Simulation summary

Within r²SCAN, CoPd6Au in P4/mmm is found to have an imaginary part of the interband dielectric function at 3 eV of 10 and an imaginary part of the interband dielectric function at 5 eV of 5.0.
Within r²SCAN, BaAgIrF$_{6}$ (barium silver iridium fluoride) in P312, No. 149 is found to have an average partial charge on silver by Bader partitioning of 0.78 e, an average partial charge on barium by Bader partitioning of 1.77 e, an average partial charge on iridium by Bader partitioning of 1.73 e and an average partial charge on fluorine by Bader partitioning of -0.71 e.
Within r2SCAN+rVV10, PTO (PbTiO$_{3}$) in P2$_{1}$/m, No. 11 is found to have a principal EFG component V$_{zz}$ at the Pb site of -38.5 ×10²¹ V/m², a η$_{Q}$(Pb) of 0.27, a principal EFG component V$_{zz}$ at the Ti site of 6.83 ×10²¹ V/m², a η$_{Q}$(Ti) of 0.22, an abs(C$_{Q}$) for Ti of 40.8 MHz and a highest ν$_{NQR}$(Ti) of 8.70 MHz.
Within r2SCAN+U, Lu$_{2}$FeTiO$_{6}$ (lutetium iron titanium oxide) in P$\bar{1}$, No. 2 is found to have a lutetium 5d occupation number per atom of 1.2, a DOS-weighted average of E − E$_{VBM}$ over occupied Lu 5d states of -4.59 eV, a lutetium 4f occupation number per atom of 14, a DOS-weighted average of E − E$_{VBM}$ over occupied Lu 4f states of -3.79 eV, an iron 3d occupation number per atom of 6.2 and a DOS-weighted average of E − E$_{VBM}$ over occupied Fe 3d states of -3.41 eV.
Ti6FeAl2 in P-62m was studied in r²SCAN, where its d$_{NN}$(Ti–Fe) equals 2.41 Å and its d$_{NN}$(Ti–Al) equals 2.76 Å.
Within r2SCAN+U shifted to the HSE06 gap, Li2CrV3O8 in C2/c is found to have a refractive index along the b axis at 589 nm of 1.93, an index of refraction at 589 nm for light polarized 6° from the c-axis of 2.30 and a RI at 589 nm (almost normal to the bc plane) of 2.27.
Within r²SCAN, intermetallic NbVWMo in F$\bar{4}$3m, No. 216 is found to have a density of states at the Fermi energy including spin-orbit interaction of 0.76 per eV per atom.
intermetallic K$_{2}$Hg$_{7}$ in P$\bar{3}$m1, No. 164 was studied in r²SCAN, where its volume per atom equals 29.4 Å3/atom.